First-principles data

According to LAK on r2SCAN geometries, an O atom (neighbours Zn at 1.95 Å (which has 5 O), In at 2.04 Å (5 O), In at 2.12 Å (6 O); 2.78 Å from the defect) at an O vacancy (charge 0; the missing O was bonded to 4 In; nearest metals In at 2.2 Å, In at 2.2 Å, In at 2.4 Å, In at 2.4 Å and In at 3.1 Å) in amorphous In-Ga-Zn-O (In:Ga:Zn = 4:2:3) (remark: such values missed their lab check; a learned potential made the glass) has an electric quadrupole coupling constant C_Q of the O-17 nucleus of 3.20 MHz and an asymmetry parameter η of the electric field gradient tensor of 0.68.

According to GGA-PBEsol, polar orthorhombic (Pca21) ZrO2 with Te on 12.5% of the cation sites (stress-free, one quasi-random Zr28Te4O64 cell, uniform polarization reversal with the polar and spacer layers swapping roles) (remark: not checked against measurements) has a polarisation switching barrier of 70.1 meV per formula unit, an energy of the polarization-reversed state with respect to the starting state, for a fixed dopant arrangement of 6.1 meV per formula unit and a ½ΔP on switching, c-axis component of 45.4 μC/cm2.

At the HSE level, Mg on In's site next to a vacancy of O in bixbyite In2O3 (Ia-3) (charge +2, spin 1/2, on the In site with 6 O at a mean 2.19 Å, about C1 symmetry, nucleus: In with 5 O at 2.10 to 2.21 Å, 2.61 Å from the atom with the most spin) (remark: the isotropic part lacks core polarization) shows an isotropic hyperfine coupling constant a_iso for ¹¹⁵In of -154 MHz and a ¹¹⁵In dipolar hyperfine coupling T (A∥ = A_iso + 2T) of 1.10 MHz.

According to transition-state theory on r2SCAN+rVV10, the reaction [C5H4N]* + Ru(PhEt)(Et-chd) → [C5H4N]Ru(PhEt)* + Et-chd (Ru(PhEt)(Et-chd) = (1-ethyl-1,4-cyclohexadiene)(ethylbenzene)ruthenium) at a full inhibitor layer of pyridine (bound by pyridine → C5H4N* + ½ H2; 4.5 per nm²) on clean TiN(100) (1.78 nm² cell, gas at 10 Pa) (remark: not checked against measurements; from a constrained structure, not a true saddle; its electronic state is in doubt; with estimated vibrations) has an Arrhenius Ea of the reaction from the adsorbed state at 250 °C of 6.14 eV, a log10 of the prefactor of the reaction from the adsorbed state in s⁻¹ at 250 °C of 13.9 and a log10 of the rate constant from the adsorbed state in s⁻¹ at 250 °C of -45.3.

According to RPBE//rev-vdW-DF2, the reaction Ni(cyclo[CCHCHCHCH])(CH2CHCH2)* → Ni(CH2CHCH2)* + cyclo[CCHCHCHCH]* on Ni-terminated δ-Ni2Si(100) (axes b < a < c) (remark: this method puts whole depositions too far uphill) has a ΔE of reaction with adsorbates at infinite separation of 0.30 eV.

According to r2SCAN-D4//ωB97X-D3(BJ), gaseous RuCl2⁺ (quartet, cation of: ruthenium dichloride) has a spin-state splitting E_sextet − E_quartet (no ZPE) of 0.01 eV.

At the LDA level, brookite TiO2 with 1 Zn substituting for Ti and 1 O vacancy per 16 formula units (lowest arrangement found, stress-free) (remark: the same calculation in r2SCAN+rVV10 missed its lab check; these methods wrongly put other TiO2 phases below rutile; the brookite cell's phonons weren't tested) shows a total energy referenced to the rutile polymorph of -19.4 meV per formula unit.

According to scalar-relativistic r2SCAN, an isolated pair of neutral K and Y atoms (lowest electronic state found, the interaction energy over the bare nuclei's repulsion) (remark: not checked against measurements) has a screening function at an interatomic distance of 0.6 Å of 0.0442, a screening function at an interatomic distance of 0.7 Å of 0.0324, a screening function at an interatomic distance of 0.8 Å of 0.0240, a screening function at an interatomic distance of 0.9 Å of 0.0176, a screening function at an interatomic distance of 1 Å of 0.0130 and a screening function at an interatomic distance of 1.1 Å of 0.00976.

At the rev-vdW-DF2//r2SCAN+rVV10 level, the reaction GaCH3(g) + H* → GaH(CH3)* (insertion in a surface bond) at a surface Al atom on H-terminated AlN(0001) (H on three top atoms in four, 1.00 nm² cell) (remark: not checked against measurements) shows an energy of adsorption before reaction, with negative values for bound states of -2.53 eV.

At the GGA-PBEsol level, a 4-atom Co cluster on bare RuO2(110) (lowest form found, unreacted with the surface) (remark: the same calculation in r2SCAN+rVV10 missed its lab check; rests on an intact structure that is metastable against reacting with the surface; the slab's magnetism may be an artefact) shows an energy to remove one atom from the cluster as an isolated adatom of 1.08 eV and an E_frag (2 + 2 atoms, fragments adsorbed) of 1.82 eV.

According to PBE0-D3(BJ)//ωB97X-D3(BJ), the gas-phase oxidative addition Ir(CH2CHCH2)(CO)2 + SiH2Cl2 → IrH(CH2CHCH2)(SiHCl2)(CO)2 (remark: the same calculation in ωB97M-V missed its lab check on transition metals' reaction enthalpies) has a ΔH of reaction at 298 K of -100.4 kJ/mol.

At the r2SCAN+rVV10 level, the band of the O-H stretch of OH bonded to Si (the lower in wavenumber of 2 such; one mode per cell) at the reacting site after the step O-Hf(C5H5)(NMe2)2* → O-HfH(C5H5)(NMe2)* + MeN=CH2 (earlier: HfCp(NMe2)3 binds at O-H and loses NMe2 as HNMe2) on α-cristobalite SiO2(101) with a single-silanol density of 4.9 nm⁻² (1.6 nm² cell) (remark: not checked against measurements; the product may have lower forms) shows an IR intensity per cell from the dynamic dipole normal to the surface of 43 km/mol.

At the r2SCAN with semicore states level, an O atom (bonded to 1 In, 1 Ga and 2 Zn at 1.90 to 2.23 Å) in a-InGaZnO4 (cooling rate 270 K/ps) (defect-free, quenched sample 1) (remark: such values missed their lab check; a learned potential made the glass) shows an electric quadrupole coupling constant C_Q of the O-17 nucleus of -2.10 MHz.

According to r2SCAN+rVV10, HBr on chlorinated monoclinic HfO2(-111) with 2.3 terminal and 6.9 bridging Cl per nm² (coverage 0.76 per nm², intact) has a surface deformation energy of 0.01 eV, an energy cost of distorting the adsorbate from its free geometry to its adsorbed geometry of 0.01 eV, an adsorbate-surface interaction energy E_int at the adsorbed geometry of -0.30 eV, an E_ads,nl (nonlocal dispersion part of the adsorption energy) of -0.13 eV, a ΔZPE of adsorption of 0.03 eV and a maximum harmonic frequency of the adsorbate of 2391 cm^-1.

According to optB88-vdW//rev-vdW-DF2, the reaction Al(dmap)(CH3)2* → Al(dmap)(CH3)* + CH3* on Cu(111) (dmap: 1-dimethylamino-2-propoxide) (remark: the same calculation in rev-vdW-DF2 missed its lab check) has an activation barrier relative to the adsorbed reactant of 0.65 eV and a transition-state level on the energy profile, with the gas-phase reactant as zero of -0.49 eV.

According to HSE, Hf-doped wurtzite AlN with Hf on 12.5% of cation sites and charge-compensating vacancies on 4.17% of cation sites (stress-free, one quasi-random Al40Hf6N48 cell) (remark: the same calculation in r2SCAN+rVV10 missed its lab check) has an electronic dielectric constant in the basal plane of 4.46 and an out-of-plane optical dielectric constant (parallel to c) of 4.66.